Q: What does RPBE//rev-vdW-DF2 give for the reaction Cu(dmap)2* → Cu(dmap)* + dmap* on Al-terminated θ-CuAl2(001) precovered with 1.6 dmap per nm² (1.83 nm² cell, dmap: 1-dimethylamino-2-propoxide) (remark: the layer rearranges into a higher form than its reference, and a lower one may exist; the surface itself rearranges; the barrier may be far too high, as the top wasn't joined to the reactant; no saddle, as the path falls straight to the products)?
A: The energy of the proposed path's top above the adsorbed reactant is 1.75 eV.

Q: What does RPBE//rev-vdW-DF2 give for the reaction Ni(tmeda)Cl* → Ni(tmeda)* + Cl* on Al/Ni-terminated NiAl(110) (tmeda: tetramethylethylenediamine) (remark: no saddle, as the path falls straight to the products)?
A: The energy of the proposed path's top above the adsorbed reactant is 0.13 eV.

Q: What does RPBE//rev-vdW-DF2 give for MoO2Cl2* dissociation to MoO2Cl* + Cl* on O/Mo(110) with 6.2 O atoms/nm² (1.12 nm² cell) (remark: the layer rearranges into a higher form than its reference, and a lower one may exist; an adsorbed state may be short-lived; it may split as it lands; no saddle, and the path may rise further; the top lies below the separated reactants or products)?
A: The energy of the proposed path's top above the adsorbed reactant is -0.12 eV.

Q: What does optB88-vdW//rev-vdW-DF2 give for the reaction AlH2(Me-amd)* → AlH(Me-amd)* + H* on Al/Sc-terminated Al3Sc(111) (Me-amd: N,N'-dimethylacetamidinate) (remark: the same calculation in rev-vdW-DF2 missed its lab check; no saddle, as the path falls straight to the products; the top lies below the separated reactants or products)?
A: The energy of the proposed path's top above the adsorbed reactant is -0.04 eV and the energy of the proposed path's top relative to the gas-phase reactant is -1.53 eV.

Task: estimate the rev-vdW-DF2 result for on Ru(10-15), the step Ru(CH3C(CH)C(CH2)CH3)(a) → Ru(a) + CH3C(CH)C(CH2)CH3(a) (remark: this method missed its lab check; no saddle was found on the path).
Answer: energy of the proposed path's top above the adsorbed reactant 0.65 eV

Task: estimate the r2SCAN+rVV10//rev-vdW-DF2 result for dissociation of adsorbed SiHI2 into adsorbed SiHI and an adsorbed I atom on Ni-terminated δ-Ni2Si(100) (axes b < a < c) (remark: the same calculation in rev-vdW-DF2 missed its lab check; no saddle was found on the path; further bonds break past the saddle).
Answer: energy of the proposed path's top above the adsorbed reactant 0.01 eV

Task: estimate the optB88-vdW//rev-vdW-DF2 result for the reaction Ru(CO)4* → Ru(CO)3* + CO* on Ru/Si-terminated CsCl-type RuSi(110) (remark: the same calculation in rev-vdW-DF2 missed its lab check; an earlier saddle may be higher; it probably has a faster way to split; no saddle was found on the path).
Answer: energy of the proposed path's top above the adsorbed reactant 0.30 eV and energy of the proposed path's top relative to the gas-phase reactant -2.94 eV

Task: estimate the rev-vdW-DF2 result for the reaction Ti(CH3CH(CH3)O)3(NH)* → Ti(CH3CH(CH3)OH)(CH3CH(CH3)O)2N* on N/Ti-terminated TiN(100) (remark: this method missed its lab check; no saddle, and the path may rise further).
Answer: energy of the proposed path's top above the adsorbed reactant 1.60 eV

Task: estimate the optB88-vdW//rev-vdW-DF2 result for AlH3Cl* → AlH2Cl* + H* on Ir(111) (remark: the same calculation in rev-vdW-DF2 missed its lab check; a bond is so stretched that an adsorbate may be little more than its pieces; no saddle was found on the path).
Answer: energy of the proposed path's top above the adsorbed reactant 0.17 eV

Task: estimate the RPBE//rev-vdW-DF2 result for the reaction Ta((CH3)3CN)N* → TaN* + (CH3)3CN* on N-terminated ε-TaN(10-11) (remark: no saddle, and the path may rise further).
Answer: energy of the proposed path's top above the adsorbed reactant 1.54 eV

Task: estimate the rev-vdW-DF2 result for AlCl3(a) → AlCl2(a) + Cl(a) on the Al-terminated (100) face of RuAl (remark: this method missed its lab check; no saddle was found on the path).
Answer: energy of the proposed path's top above the adsorbed reactant 0.57 eV and energy of the proposed path's top relative to the gas-phase reactant -1.98 eV

Q: What does r2SCAN+rVV10//rev-vdW-DF2 give for the reaction O3* → O2* + O* on Ni(111) (remark: the same calculation in rev-vdW-DF2 missed its lab check; a stray imaginary mode, so a lower structure may lie near; it probably has a faster way to split; no saddle, as the path falls straight to the products)?
A: The energy of the proposed path's top above the adsorbed reactant is 0.62 eV.

Task: estimate the optB88-vdW//rev-vdW-DF2 result for the elementary step cyclo[CH(SiH2)CHCHCHCH]* → C5H5* + SiH2* on hexagonal MoSi2(10-11) (Si termination) (remark: the same calculation in rev-vdW-DF2 missed its lab check; no saddle was found on the path).
Answer: energy of the proposed path's top above the adsorbed reactant 0.70 eV

Task: estimate the rev-vdW-DF2 result for the dissociation step *AlH(CH3)Cl → *AlHCl + *CH3 on the (110) facet of CoAl terminated by both Al and Co (remark: this method missed its lab check; no saddle, as the path falls straight to the products).
Answer: energy of the proposed path's top above the adsorbed reactant 0.22 eV and energy of the proposed path's top relative to the gas-phase reactant -2.51 eV

Q: What does optB88-vdW//rev-vdW-DF2 give for the dissociation step *SiI2CH2CHCH2 → *CH2CHCH2 + *SiI2 on the (111) facet of NiSi terminated by both Ni and Si (remark: the same calculation in rev-vdW-DF2 missed its lab check; no saddle was found on the path)?
A: The energy of the proposed path's top above the adsorbed reactant is 1.33 eV.

Q: What does rev-vdW-DF2 give for the cleavage of surface-bound NO into adsorbed N and O atoms on the Al-terminated (110) facet of γ-TiAl (remark: this method missed its lab check; no saddle was found on the path)?
A: The energy of the proposed path's top above the adsorbed reactant is 0.00 eV.

Q: What does optB88-vdW//rev-vdW-DF2 give for CH3CH(CH2)CH3 transfer from Al(CH3CH(CH2)CH3)3Cl* to the Al-terminated Al3Ti(110) surface to give Al(CH3CH(CH2)CH3)2Cl* and CH3CH(CH2)CH3* (remark: the same calculation in rev-vdW-DF2 missed its lab check; no saddle, as the path falls straight to the products)?
A: The energy of the proposed path's top above the adsorbed reactant is 0.30 eV.

Q: What does rev-vdW-DF2 give for the elementary step *HBr → *Br + *H on the Si-terminated (110) surface of Mo5Si3 (remark: this method missed its lab check; no saddle was found on the path)?
A: The energy of the proposed path's top above the adsorbed reactant is 0.00 eV and the energy of the proposed path's top relative to the gas-phase reactant is -0.31 eV.

Task: estimate the r2SCAN+rVV10//rev-vdW-DF2 result for the detachment of a C atom from a C6* chain to give CCCCC* + C* on NiSi2(111) with Si termination (chain-C6: a chain of bare carbon atoms) (remark: the same calculation in rev-vdW-DF2 missed its lab check; the surface itself rearranges; no saddle, and the path may rise further; the top lies below the separated reactants or products).
Answer: energy of the proposed path's top above the adsorbed reactant 1.53 eV

Task: estimate the r2SCAN+rVV10//rev-vdW-DF2 result for the reaction SiHI2* → SiHI* + I* on Si-terminated TaSi2(10-12) (remark: the same calculation in rev-vdW-DF2 missed its lab check; no saddle, as the path falls straight to the products).
Answer: energy of the proposed path's top above the adsorbed reactant 0.07 eV

Task: estimate the rev-vdW-DF2 result for the reaction Rh(cyclo[CCHCHCHCH])(cod)* → Rh(cod)* + cyclo[CCHCHCHCH]* on Rh(211) (cod: 1,5-cyclooctadiene) (remark: this method missed its lab check; no saddle, and the path may rise further).
Answer: energy of the proposed path's top above the adsorbed reactant 0.54 eV

Task: estimate the optB88-vdW//rev-vdW-DF2 result for the reaction Co(CO)4* → Co(CO)3* + CO* on Si-terminated CoSi2(111) precovered with 3.6 CO per nm² (1.12 nm² cell) (remark: the same calculation in rev-vdW-DF2 missed its lab check on clean surfaces' barriers; the barrier may be far too high, as the top wasn't joined to the reactant; no saddle, as the path falls straight to the products).
Answer: energy of the proposed path's top above the adsorbed reactant 0.19 eV and energy of the proposed path's top relative to the gas-phase reactant -1.52 eV

Q: What does r2SCAN+rVV10//rev-vdW-DF2 give for SiH3F(ads) → SiH2F(ads) + H(ads) on Si-terminated RhSi(011) (MnP type, axes b < a < c) (remark: the same calculation in rev-vdW-DF2 missed its lab check; no saddle was found on the path)?
A: The energy of the proposed path's top above the adsorbed reactant is 0.43 eV and the energy of the proposed path's top relative to the gas-phase reactant is -0.45 eV.

Task: estimate the optB88-vdW//rev-vdW-DF2 result for the reaction Al(CH3CH(CH2)CH3)Cl2* → Al(CH3CH(CH2)CH3)Cl* + Cl* on Al/Rh-terminated RhAl(110) (remark: the same calculation in rev-vdW-DF2 missed its lab check; no saddle was found on the path).
Answer: energy of the proposed path's top above the adsorbed reactant 0.13 eV and energy of the proposed path's top relative to the gas-phase reactant -1.96 eV

Task: estimate the optB88-vdW//rev-vdW-DF2 result for loss of one H atom from adsorbed SiH2Cl2 to the surface, forming SiHCl2* and H*, on Si-terminated TiSi2 (C54) (111) (remark: the same calculation in rev-vdW-DF2 missed its lab check; no saddle, as the path falls straight to the products; the top lies below the separated reactants or products).
Answer: energy of the proposed path's top above the adsorbed reactant -0.08 eV and energy of the proposed path's top relative to the gas-phase reactant -0.50 eV

Task: estimate the optB88-vdW//rev-vdW-DF2 result for the reaction W(CH3C(CH2)(CH3)N)((CH3)3CN)(N(CH3)2)2* → W((CH3)3CN)(N(CH3)2)2* + CH3C(CH2)(CH3)N* on W(110) (remark: the same calculation in rev-vdW-DF2 missed its lab check; no saddle, as the path falls straight to the products).
Answer: energy of the proposed path's top above the adsorbed reactant 0.40 eV

Q: What does optB88-vdW//rev-vdW-DF2 give for the reaction SiH2I2* → SiHI2* + H* on Si-terminated ZrSi2(021) (axes c < a < b) (remark: the same calculation in rev-vdW-DF2 missed its lab check; no saddle, as the path falls straight to the products; further bonds break past the saddle)?
A: The energy of the proposed path's top above the adsorbed reactant is 0.13 eV and the energy of the proposed path's top relative to the gas-phase reactant is -0.60 eV.

Task: estimate the rev-vdW-DF2 result for the reaction Al(C2H5)(Cp)* → Al(Cp)* + C2H5* on Al-terminated Al3Ta(110) (remark: this method missed its lab check; no saddle was found on the path).
Answer: energy of the proposed path's top above the adsorbed reactant 0.20 eV

Task: estimate the RPBE//rev-vdW-DF2 result for the decomposition SiCl2CH2CHCH2* → SiClCH2CHCH2* + Cl* over Si-terminated IrSi(011), indexed with b < a < c (remark: no saddle was found on the path).
Answer: energy of the proposed path's top above the adsorbed reactant 0.18 eV